Calculated properties

## SnAs2S6 (space group R3)
TASK results
computed smallest vertical gap minus fundamental gap at the TASK level: 0.35 eV